Simulation summary

Task: estimate the SCAN result for Se2S (C2) (remark: doubtful: it includes the strain energy of another functional's geometry).
Answer: ΔE_mix vs. P3121 Se and P3121 S 13.16 meV/atom

Q: What does LDA give for selenium disulphide (SeS2) (C2) (remark: doubtful: it includes the strain energy of another functional's geometry)?
A: The ΔE_mix vs. P3121 Se and P3121 S is 20.47 meV/atom.